Computed values

| formula | case | theory | remark | result |
|---|---|---|---|---|
| C_Si defect near the SiO$_{2}$/4H-SiC interface, polar-face model 3 | 5.1 Å into the amorphous SiO2 from interface 1, the Si face, (0001), of 4H-SiC against SiO2, at a site bonded to 4 O, Fermi level at the VBM of 4H-SiC, against graphite and Si | HISS | one site in one model; includes a wider rearrangement of the stack; its depth differs with its charge; not checked against measurements | formation energy, charge state -2 16.01 eV |
| adsorbed SiH$_{2}$I on Si-terminated Mo$_{3}$Si(110) carrying 5.9 pre-adsorbed I per nm² | slab area 1.35 × 10⁻¹⁴ cm² per cell | r²SCAN+rVV10//rev-vdW-DF2 | the same calculation in rev-vdW-DF2 missed its lab check on clean surfaces | formation energy taking SiH$_{4}$(g), HI(g) and H$_{2}$(g) as reference states -0.34 eV |
| H_i near the interface between amorphous SiO$_{2}$ and β-Ga$_{2}$O$_{3}$(010) | 0.0 Å into the β-Ga2O3 from interface 2, bonded to 1 O at charge +1, bonded to 1 Ga at charge -1, Fermi level at the VBM of β-Ga2O3, against H2 molecules | HSE06 hybrid DFT | one site in one model; the H stays a proton, with its electrons on the stack's own atoms; not checked against measurements | formation energy, charge state 0 -0.59 eV |
| CH$_{3}$CH$_{2}$O(ads) on Rh(111) (1.9 CH3C5H4/nm² preadsorbed) | slab area 1.57 × 10⁻¹⁴ cm² per cell | r²SCAN+rVV10//rev-vdW-DF2 | the same calculation in rev-vdW-DF2 missed its lab check on clean surfaces; the slab's lower magnetic state isn't used | formation energy taking CH$_{4}$(g), H$_{2}$O(g) and H$_{2}$(g) as reference states 1.38 eV |
| SiH$_{3}$(ads) on (Co,Si)-terminated CoSi(100) with CO(ads) already present at 3.4 nm⁻² | slab area 1.17 × 10⁻¹⁴ cm² per cell | r²SCAN+rVV10//rev-vdW-DF2 | the same calculation in rev-vdW-DF2 missed its lab check on clean surfaces; the slab's lower magnetic state isn't used | energy of formation from SiH$_{4}$(g) and H$_{2}$(g) -1.55 eV; weakening of adsorption relative to the clean surface (positive if weaker) -0.10 eV |
| MoCpN adsorbed on Mo(110) precovered with 10.7 O per nm² | slab area 1.12 × 10⁻¹⁴ cm² per cell | rev-vdW-DF2 | this method missed its lab check on clean surfaces; the layer has a lower arrangement that the search missed | E$_{f}$ (vs. Mo(s), CH$_{4}$(g), NH$_{3}$(g), H$_{2}$(g)) 3.94 eV |
| O interstitial near the interface between HfO$_{2}$/SiO$_{2}$ and Si$_{0.75}$Ge$_{0.25}$(001) strained to Si | 6.6 Å into the Si0.75Ge0.25 from interface 4, the lower (001) face of Si0.75Ge0.25 against SiO2, bonded to 2 Si at charge 0, Fermi level at the VBM of Si0.75Ge0.25, against O2 molecules | HSE06 hybrid DFT | one site in one model; not converged with the cell's size; not checked against measurements | formation energy, charge state 0 -2.83 eV |
| SiCH3 adsorbed on Al/Cu-terminated θ-CuAl2(101) | - | r²SCAN+rVV10//rev-vdW-DF2 | the same calculation in rev-vdW-DF2 missed its lab check | formation energy taking CH$_{4}$(g), SiH$_{4}$(g) and H$_{2}$(g) as reference states 0.18 eV |
| H atom adsorbed on Ir(111) at a Cl precoverage of 7.8 nm⁻² | slab area 1.03 × 10⁻¹⁴ cm² per cell | RPBE//rev-vdW-DF2 | the same calculation in rev-vdW-DF2 missed its lab check on clean surfaces; the search may have missed a lower arrangement of the layer | formation energy relative to H$_{2}$(g) -0.02 eV; weakening of adsorption relative to the clean surface (positive if weaker) 0.36 eV |
| atomic H adsorbed on Si-terminated IrSi(011) (axes b < a < c) precovered with 5.1 OH per nm² | 1.57 nm² cell | r²SCAN+rVV10//rev-vdW-DF2 | the same calculation in rev-vdW-DF2 missed its lab check on clean surfaces | formation energy relative to H$_{2}$(g) -0.76 eV; weakening of adsorption relative to the clean surface (positive if weaker) -0.23 eV |
| CH$_{3}$C(C)NC(CH$_{2}$)NC(CH$_{2}$)CH$_{2}$ adsorbed on the Al/Cu-terminated (001) surface of η2-CuAl, indexed with b < c < a | - | RPBE//rev-vdW-DF2 | the same calculation in rev-vdW-DF2 missed its lab check | formation energy taking CH$_{4}$(g), NH$_{3}$(g) and H$_{2}$(g) as reference states 11.86 eV |
| H interstitial near the m-ZrO$_{2}$(001)/a-SiO$_{2}$ interface | 0.1 Å into the amorphous SiO2 from interface 1, bonded to 1 O at charge +1, bonded to 1 Si + 1 Zr at charge -1, Fermi level at the VBM of monoclinic ZrO2, against H2 molecules | HISS | one site in one model; the H stays a proton, with its electrons on the stack's own atoms; a charge may be bound only by the small cell; not checked against measurements | formation energy, charge state 0 1.60 eV |
| N vacancy near the interface of a Si$_{3}$N$_{4}$ layer on the polar faces of GaN | 3.7 Å inside the a-Si$_{3}$N$_{4}$ layer, measured from interface 2 with the N-face (000$\bar{1}$) of GaN, site bonded to 3 Si atoms, with the Fermi level at the GaN VBM and the N$_{2}$ molecule as the chemical-potential reference | HISS | one site in one model; not checked against measurements | formation energy, charge state +1 0.14 eV |
| Cl_i in a-In-Ga-Zn-O (In:Ga:Zn = 2:3:1) | site where it relaxes to chloride at q = -1, with Cl–In bonds of 2.55 and 2.76 Å, Fermi level at the CBM, referenced to ½Cl$_{2}$ | HSE06 hybrid DFT | a learned potential made the glass; not checked against measurements; one site in one model; includes a lasting rearrangement of the glass | formation energy of the defect in the -1 charge state -0.56 eV |
| In_Hf defect near the interface between amorphous HfO$_{2}$ and the amorphous InGaZnO$_{4}$ beneath it | 2.1 Å deep into the amorphous HfO$_{2}$ from interface 1, 7-fold coordinated by O, Fermi level at a-InGaZnO$_{4}$ VBM, tetragonal In and hcp Hf as references | r2SCAN meta-GGA | one site in one model; not checked against measurements | formation energy, charge state +1 6.60 eV; formation energy, charge state 0 7.45 eV; formation energy, charge state -1 8.08 eV |
| O at an interstitial site near the interface between the WSe$_{2}$ monolayer and its amorphous HfO$_{2}$ overlayer | 6.8 Å into the amorphous HfO2 from interface 2, bonded to 2 Hf + 1 O at charge 0, bonded to 3 Hf at charge -2, Fermi level at the VBM of monolayer WSe2, against O2 molecules | HISS | one site in one model; its depth differs with its charge; not checked against measurements | formation energy, charge state -2 0.48 eV |
| SiI$_{2}$N(CH$_{3}$)$_{2}$ adsorbed on Si-terminated ZrSi$_{2}$(021) (c < a < b) | - | optB88-vdW//rev-vdW-DF2 | the same calculation in rev-vdW-DF2 missed its lab check; some starts fell apart, so it may be short-lived | E$_{f}$ vs. CH$_{4}$(g), NH$_{3}$(g), SiH$_{4}$(g), HI(g) and H$_{2}$(g) -1.62 eV |
| Te on Si's site near the interface of pseudomorphic Si0.75Ge0.25 on Si(001) | 2.0 Å into the Si from interface 1, at a site bonded to 4 Si, Fermi level at the VBM of Si0.75Ge0.25, against trigonal Te and Si | HISS | one site in one model; not checked against measurements | formation energy, charge state +2 0.80 eV; formation energy, charge state +1 1.52 eV; formation energy, charge state 0 2.53 eV |
| interstitial carbon near the 4H-SiC(0001)/Al$_{2}$O$_{3}$ interface | 0.6 Å into the amorphous Al2O3 from interface 2, the C face, (000-1), of 4H-SiC against Al2O3, bonded to 1 C + 1 O at charge +2, bonded to 1 Al + 1 C + 1 O at charge -4, Fermi level at the VBM of 4H-SiC, against graphite | HSE06 hybrid DFT | one site in one model; not checked against measurements | formation energy, charge state +2 0.62 eV; formation energy, charge state +1 1.41 eV |
| SiH3SiH2SiH2 adsorbed on Ni-terminated δ-Ni2Si(100) (axes b < a < c) precovered with 2.9 CH2CHCH2 per nm² | 1.05 nm² cell | RPBE//rev-vdW-DF2 | the same calculation in rev-vdW-DF2 missed its lab check on clean surfaces; the layer rearranges into a higher form than its reference, and a lower one may exist; an adsorbate has partly split | energy of formation from SiH$_{4}$(g) and H$_{2}$(g) -0.04 eV; weakening of adsorption relative to the clean surface (positive if weaker) 2.45 eV |
| N on O's site near the interface of SiO2 on the polar faces of GaN | 2.0 Å into the amorphous SiO2 from interface 2, the N face, (000-1), of GaN against SiO2, at a site bonded to 1 Ga + 1 Si, Fermi level at the VBM of GaN, against N2 molecules and O2 molecules | HSE06 hybrid DFT | one site in one model; not checked against measurements | formation energy, charge state +2 2.82 eV; formation energy, charge state +1 3.54 eV; formation energy, charge state 0 5.06 eV; formation energy, charge state -1 7.02 eV |
| CCHCH$_{2}$CHCCHCO on the (111) surface of platinum | - | RPBE//rev-vdW-DF2 | the same calculation in rev-vdW-DF2 missed its lab check | formation energy taking CH$_{4}$(g), H$_{2}$O(g) and H$_{2}$(g) as reference states 9.67 eV |
| H atom adsorbed on Ru(0001) at a Si precoverage of 12.6 nm⁻² | slab area 1.59 × 10⁻¹⁴ cm² per cell | RPBE//rev-vdW-DF2 | the same calculation in rev-vdW-DF2 missed its lab check on clean surfaces; an adsorbed state may be short-lived; the layer has a lower arrangement that the search missed; the search may have missed a lower arrangement of the layer | formation energy relative to H$_{2}$(g) -0.45 eV |
| interstitial Cl atom in the vicinity of the a-Al$_{2}$O$_{3}$/a-InGaZnO$_{4}$ interface | 0.9 Å into the amorphous InGaZnO4 from interface 1, bonded to 1 Ga + 1 Zn at charge +1, bonded to 1 Ga + 1 Zn at charge -1, Fermi level at the VBM of amorphous InGaZnO4, against Cl2 molecules | HSE06 hybrid DFT | one site in one model; includes a wider rearrangement of the stack; the defect moves or rebonds away from this site; not checked against measurements | formation energy, charge state +1 -0.69 eV; formation energy, charge state 0 0.99 eV |
| cyclo[CCHCHCHCH] adsorbed on Si-terminated NiSi2(111) precovered with 15.6 Si per nm² | 1.15 nm² cell | r²SCAN+rVV10//rev-vdW-DF2 | the same calculation in rev-vdW-DF2 missed its lab check on clean surfaces; the surface itself rearranges; the layer rearranges into a lower form than its reference | energy of formation from CH$_{4}$(g) and H$_{2}$(g) 5.94 eV |
| CH2CHCH adsorbed on Si-terminated MnP-type RhSi(011) (axes b < a < c) precovered with 6.3 Cl per nm² | 1.58 nm² cell | r²SCAN+rVV10//rev-vdW-DF2 | the same calculation in rev-vdW-DF2 missed its lab check on clean surfaces | energy of formation from CH$_{4}$(g) and H$_{2}$(g) 3.31 eV; weakening of adsorption relative to the clean surface (positive if weaker) 0.51 eV |
| Al(C$_{2}$H$_{5}$)(acac) adsorbed on Al-terminated NiAl(100) | acac: acetylacetonate | r²SCAN+rVV10//rev-vdW-DF2 | the same calculation in rev-vdW-DF2 missed its lab check | E$_{f}$ (vs. Al(s), CH$_{4}$(g), H$_{2}$O(g), H$_{2}$(g)) 2.32 eV |
| In on Al's site near the interface of Al2O3 on As-terminated In0.5Ga0.5As(001) | 0.2 Å into the amorphous Al2O3 from interface 1, the upper As-terminated (001) face of In0.5Ga0.5As against Al2O3, at a site bonded to 1 As + 4 O, Fermi level at the VBM of In0.5Ga0.5As, against tetragonal In and fcc Al | HSE06 hybrid DFT | one site in one model; includes a wider rearrangement of the stack; not converged with the cell's size; a hybrid's energy for a metal is a doubtful reference; not checked against measurements | formation energy, charge state 0 2.77 eV; formation energy, charge state -1 3.20 eV; formation energy, charge state -2 3.80 eV |
| near-interface V_As in a pseudomorphic Al$_{0.25}$Ga$_{0.75}$As/GaAs(001) heterostructure | 5.0 Å into the Al0.25Ga0.75As from interface 1, at a site bonded to 1 Al + 3 Ga, Fermi level at the VBM of GaAs, against grey As | HSE06 hybrid DFT | one site in one model; includes a wider rearrangement of the stack; not converged with the cell's size; not checked against measurements | formation energy, charge state -2 5.63 eV |
| O interstitial near the Si(001) interface with HfO$_{2}$ | 0.5 Å into the Si from interface 2, the lower (001) face of Si against HfO2, bonded to 2 Si at charge 0, Fermi level at the VBM of Si, against O2 molecules | HSE06 hybrid DFT | one site in one model; not checked against measurements | formation energy, charge state 0 -3.93 eV |
| adsorbed SiH$_{3}$SiHSiH$_{3}$ on Si-terminated Mo$_{5}$Si$_{3}$(110) | - | RPBE//rev-vdW-DF2 | the same calculation in rev-vdW-DF2 missed its lab check | energy of formation from SiH$_{4}$(g) and H$_{2}$(g) -0.45 eV |
| oxygen vacancy in amorphous In–Ga–O (In:Ga = 1:2) | mean over 5 O sites surrounded by 3 Ga, E$_{F}$ at the conduction-band minimum, referenced to ½O$_{2}$ | HSE06 hybrid DFT | a learned potential made the glass; not checked against measurements | formation energy of the defect in the +2 charge state 3.82 eV |